Computed values

r2SCAN+rVV10 gives tetragonal CuGe<sub>4</sub>Te<sub>5</sub> in I4/mmm, #139 a V/N of 24.7 Å³/atom.
r2SCAN gives rhombohedral RhPt<sub>2</sub>Sn<sub>4</sub> in R-3m, #166 a V/N of 20.9 Å³/atom.